GeSe, atomically thin sheet
functional: LDA
IP: 4.45 eV

Al2SeS, sheet, on the lattice of Ga2SeS
functional: PBE
remark: doubtful
IP: 5.86 eV

InSbSeTe2, sheet, on the lattice of BiSbSeTe2
functional: PBE+D3(BJ)
remark: doubtful
IP: 4.99 eV

ordered Ga0.5Al0.5Te, atomically thin sheet, -0.8% biaxial strain in its plane
functional: PBE+D3(BJ)
remark: doubtful
IP: 5.32 eV

MoTe2, atomically thin sheet
functional: HSE06
IP: 5.19 eV

InGaSe2, sheet
functional: PBEsol
remark: doubtful
IP: 5.88 eV

BiCdClO2, atomically thin sheet
functional: WC
IP: 6.65 eV

As, atomically thin sheet, +3% uniaxial strain in its plane, at right angles to a shortest lattice vector, other dimensions held
functional: HSE06
IP: 4.55 eV

Al4TeSe2S, sheet, +4% uniaxial strain in its plane, at right angles to a shortest lattice vector
functional: PBEsol+D3
remark: doubtful
IP: 5.26 eV

PbI2, sheet
functional: optB88-vdW
IP: 6.68 eV

Te2W, atomically thin sheet
functional: PBEsol
IP: 4.70 eV

InSe, atomically thin sheet, +1% biaxial strain in its plane
functional: PBE0@PBE
IP: 6.70 eV

PtSnTe4, atomically thin sheet
functional: RPBE
IP: 4.68 eV

Hf4S12SnTi, atomically thin sheet
functional: SCAN
IP: 6.62 eV

BiGeSbTe4, atomically thin sheet
functional: HSE06
remark: doubtful
IP: 5.54 eV

PbSb2Te4, atomically thin sheet
functional: vdW-DF
IP: 5.31 eV

BiCl4Na, atomically thin sheet, +2% biaxial strain in its plane
functional: HSE06@PBE
IP: 8.13 eV

Ga2TeSe, sheet
functional: PBEsol
remark: doubtful
IP: 5.43 eV

PtSSe, sheet, +1% biaxial strain in its plane
functional: MS2
remark: doubtful
IP: 6.56 eV

MoSe2, sheet, +0.5% uniaxial strain in its plane, at right angles to a shortest lattice vector
functional: PBE
IP: 5.33 eV

GaSBr, sheet
functional: PBE
IP: 6.21 eV

ordered HfTe0.5Se0.5S, atomically thin sheet, +1% biaxial strain in its plane
functional: rSCAN
IP: 5.97 eV

Bi2InSbTe6, atomically thin sheet, +0.5% biaxial strain in its plane
functional: PBEsol
remark: doubtful
IP: 5.22 eV

Sb2SnTe4, atomically thin sheet
functional: r2SCAN
IP: 4.84 eV